DFT results

| compound | symmetry | system | theory | remark | result | measured |
|---|---|---|---|---|---|---|
| tetragonal BaAgPO4 | P-42c, No. 112 | - | HSE06 hybrid DFT | - | mass density 4.064 g/cm^3; average nearest-neighbor distance ⟨dNN⟩ 1.813 Å; cell parameter a 5.660 Å; c lattice constant 8.679 Å | - |
| monoclinic TlNbO4 | P2/c, No. 13 | - | HSE06 hybrid DFT | - | mass density 7.872 g/cm^3; average nearest-neighbor distance ⟨dNN⟩ 1.954 Å; cell parameter a 4.969 Å; b-axis length 5.901 Å; c lattice constant 5.201 Å; ∠(a, c) of the conventional cell 91.84 degrees | - |
| rhombohedral TiGaH6 | R-3m, No. 166 | - | DFT (PBEsol) | doubtful | mass density 4.059 g/cm^3; c lattice constant 12.94 Å | - |
| Ni2SbAsO8 | Imm2 | - | r2SCAN meta-GGA | - | mass density 6.213 g/cm^3; average nearest-neighbor distance ⟨dNN⟩ 1.864 Å; cell parameter a 6.317 Å; b-axis length 6.384 Å; c lattice constant 5.860 Å; ⟨d⟩ from the As site to its 6 NNs 1.851 Å | - |
| hexagonal VCrP | P-62m, No. 189 | - | r2SCAN meta-GGA | - | mass density 6.290 g/cm^3; average nearest-neighbor distance ⟨dNN⟩ 2.344 Å; cell parameter a 6.239 Å; c lattice constant 3.146 Å; ⟨d⟩ from the V site to its 11 NNs 2.590 Å | - |
| orthorhombic BeAsP | Pna2_1, No. 33 | - | HSE06 hybrid DFT | - | mass density 3.573 g/cm^3; average nearest-neighbor distance ⟨dNN⟩ 2.178 Å; cell parameter a 8.840 Å; b-axis length 4.914 Å; c lattice constant 4.918 Å; ⟨d⟩ from the Be site to its 4 NNs 2.206 Å | - |
| B2 ErZn | - | - | DFT (PBEsol) | - | mass density 8.962 g/cm^3; average nearest-neighbor distance ⟨dNN⟩ 3.036 Å; cell parameter a 3.506 Å; ⟨d⟩ from the Er site to its 8 NNs 3.036 Å | a = 3.531 Å (CsCl type) |
| orthorhombic SrCaSn2O6 | Pmn2_1, No. 31 | - | r2SCAN meta-GGA | - | mass density 5.928 g/cm^3; average nearest-neighbor distance ⟨dNN⟩ 2.137 Å; cell parameter a 8.004 Å; b-axis length 5.729 Å; c lattice constant 5.634 Å; ⟨d⟩ from the Sn site to its 6 NNs 2.068 Å | - |
| trigonal In2GaN3 | P3m1, No. 156 | - | r2SCAN meta-GGA | - | mass density 6.640 g/cm^3; average nearest-neighbor distance ⟨dNN⟩ 2.050 Å; cell parameter a 3.428 Å; c lattice constant 16.78 Å; ⟨d⟩ from the Ga site to its 4 NNs 2.027 Å | - |
| Sn2Sb2O7 | C2/m | - | r2SCAN meta-GGA | - | mass density 6.596 g/cm^3; average nearest-neighbor distance ⟨dNN⟩ 2.026 Å; cell parameter a 8.478 Å; b-axis length 6.570 Å; c lattice constant 5.362 Å; ∠(a, c) of the conventional cell 91.46 degrees | - |
| Ga4N2AsSb | P3m1 | - | DFT (PBEsol) | - | mass density 6.198 g/cm^3; average nearest-neighbor distance ⟨dNN⟩ 2.184 Å; cell parameter a 3.255 Å; c lattice constant 14.70 Å; average first-shell bond length around the Ga site 2.154 Å | - |
| hexagonal Sc5C3N | P6_3mc, No. 186 | - | r2SCAN meta-GGA | - | mass density 3.237 g/cm^3; average nearest-neighbor distance ⟨dNN⟩ 2.142 Å; cell parameter a 3.749 Å; c lattice constant 23.17 Å | - |
| cubic cesium tetrathioarsenate (Cs3AsS4) | I-43m, No. 217 | - | HSE06 hybrid DFT | - | mass density 3.325 g/cm^3; average nearest-neighbor distance ⟨dNN⟩ 2.659 Å; cell parameter a 8.440 Å; ⟨d⟩ from the Cs site to its 4 NNs 3.455 Å | - |
| orthorhombic PtAgCu2 | Pmm2, No. 25 | - | r2SCAN meta-GGA | - | mass density 12.74 g/cm^3; average nearest-neighbor distance ⟨dNN⟩ 2.591 Å; cell parameter a 2.723 Å; b-axis length 8.749 Å; c lattice constant 4.705 Å; ⟨d⟩ from the Pt site to its 12 NNs 2.750 Å | - |
| Mg3LiAg2 | P4/mmm | - | r2SCAN meta-GGA | - | mass density 4.450 g/cm^3; average nearest-neighbor distance ⟨dNN⟩ 2.865 Å; cell parameter a 3.366 Å; c lattice constant 9.733 Å; ⟨d⟩ from the Li site to its 8 NNs 2.923 Å | - |
| monoclinic Mg2MoO5 | C2, No. 5 | - | HSE06 hybrid DFT | - | mass density 3.894 g/cm^3; average nearest-neighbor distance ⟨dNN⟩ 1.873 Å; cell parameter a 10.04 Å; b-axis length 3.910 Å; c lattice constant 6.137 Å; ∠(a, c) of the conventional cell 127.3 degrees | - |
| VPd3 | Pm-3m | -1% biaxial strain in the (001) plane | r2SCAN meta-GGA | - | mass density 10.62 g/cm^3; average nearest-neighbor distance ⟨dNN⟩ 2.714 Å; shortest V–neighbor distance in the first coordination shell 2.714 Å; first-shell V bond distance (max.) 2.747 Å | - |
| tetragonal Ni9ZnIn2 | P4/mmm, No. 123 | - | DFT (PBEsol) | - | mass density 9.513 g/cm^3; average nearest-neighbor distance ⟨dNN⟩ 2.524 Å; cell parameter a 3.647 Å; c lattice constant 10.80 Å; ⟨d⟩ from the In site to its 12 NNs 2.601 Å | - |
| monoclinic Cu2Nb2O7 | C2/m, No. 12 | - | HSE06 hybrid DFT | - | mass density 4.739 g/cm^3; average nearest-neighbor distance ⟨dNN⟩ 1.853 Å; cell parameter a 6.859 Å; b-axis length 8.447 Å; c lattice constant 5.391 Å; ∠(a, c) of the conventional cell 107.6 degrees | - |
| tetragonal HfRhPdZn | I-4m2, No. 119 | - | r2SCAN meta-GGA | - | mass density 12.20 g/cm^3; average nearest-neighbor distance ⟨dNN⟩ 2.741 Å; cell parameter a 4.152 Å; c lattice constant 7.161 Å; ⟨d⟩ from the Pd site to its 12 NNs 2.806 Å | - |
| TiWPd2Si2 | P21/m | - | r2SCAN meta-GGA | - | mass density 9.511 g/cm^3; average nearest-neighbor distance ⟨dNN⟩ 2.457 Å; cell parameter a 6.380 Å; b-axis length 3.700 Å; c lattice constant 7.408 Å; ∠(a, c) of the conventional cell 90.94 degrees | - |
| hexagonal ScNiGa | P-62m, No. 189 | - | r2SCAN meta-GGA | - | mass density 6.223 g/cm^3; average nearest-neighbor distance ⟨dNN⟩ 2.561 Å; cell parameter a 6.794 Å; c lattice constant 3.471 Å; ⟨d⟩ from the Sc site to its 11 NNs 2.837 Å | - |
| tetragonal Rh5GaP | P4/mmm, No. 123 | - | r2SCAN meta-GGA | - | mass density 10.48 g/cm^3; average nearest-neighbor distance ⟨dNN⟩ 2.463 Å; cell parameter a 3.908 Å; c lattice constant 6.383 Å; average first-shell bond length around the Rh site 2.577 Å | - |
| Pb2Te2Se | Cmcm | - | DFT (PBEsol) | - | mass density 8.034 g/cm^3; average nearest-neighbor distance ⟨dNN⟩ 3.012 Å; cell parameter a 4.410 Å; b-axis length 22.85 Å; c lattice constant 6.141 Å; ⟨d⟩ from the Pb site to its 6 NNs 3.122 Å | - |
| cubic Ag15P4S16Cl3 | I-43d, No. 220 | +1.5% biaxial strain in the (110) plane | HSE06 hybrid DFT | - | mass density 4.580 g/cm^3; average nearest-neighbor distance ⟨dNN⟩ 2.303 Å; shortest Cl–neighbor distance in the first coordination shell 2.642 Å; first-shell Cl bond distance (max.) 2.667 Å; out-of-plane strain normal to (110) -1.886 % | - |
| Pt2Pb3 | P-3m1 | - | r2SCAN meta-GGA | - | mass density 13.71 g/cm^3; average nearest-neighbor distance ⟨dNN⟩ 2.846 Å; cell parameter a 4.627 Å; c lattice constant 6.606 Å; average first-shell bond length around the Pb site 3.196 Å | - |
| tetragonal PbCd2SeTe2 | I4/mmm, No. 139 | - | r2SCAN meta-GGA | - | mass density 7.447 g/cm^3; average nearest-neighbor distance ⟨dNN⟩ 2.989 Å; cell parameter a 4.318 Å; c lattice constant 18.32 Å; ⟨d⟩ from the Cd site to its 6 NNs 3.042 Å | - |
| orthorhombic Cr2CN | Pmma, No. 51 | - | r2SCAN meta-GGA | - | mass density 6.600 g/cm^3; average nearest-neighbor distance ⟨dNN⟩ 2.025 Å | - |
| rhombohedral RuCo4NiTi2 | R-3m, No. 166 | - | r2SCAN meta-GGA | doubtful | mass density 8.129 g/cm^3; average nearest-neighbor distance ⟨dNN⟩ 2.499 Å; cell parameter a 4.126 Å; c lattice constant 20.42 Å; ⟨d⟩ from the Ti site to its 14 NNs 2.706 Å | - |
| orthorhombic YInHf2O7 | Imma, No. 74 | - | r2SCAN meta-GGA | - | mass density 7.954 g/cm^3; cell parameter a 7.256 Å; b-axis length 7.450 Å; c lattice constant 10.39 Å | - |
| chalcopyrite cadmium tin arsenide | - | - | r2SCAN meta-GGA | - | mass density 5.574 g/cm^3; average nearest-neighbor distance ⟨dNN⟩ 2.634 Å; cell parameter a 6.144 Å; c lattice constant 12.03 Å; ⟨d⟩ from the Sn site to its 4 NNs 2.626 Å | density 5.72 g/cm³ (chalcopyrite), a = 6.092 Å (chalcopyrite, X-ray diffraction) |
| cubic trivanadium silicide | - | +1% uniaxial strain along [110] | r2SCAN meta-GGA | - | mass density 5.838 g/cm^3; average nearest-neighbor distance ⟨dNN⟩ 2.396 Å; shortest Si–neighbor distance in the first coordination shell 2.612 Å; first-shell Si bond distance (max.) 2.625 Å; average strain perpendicular to the loading direction -0.369 % | unstrained V3Si (Pm-3n): density 5.67 g/cm³ (X-ray) |